Simulation summary

Al6Ni3Pt in P3m1, (11-20) surface, t_film = 8.1 Å | PBEsol | WF: 4.7 eV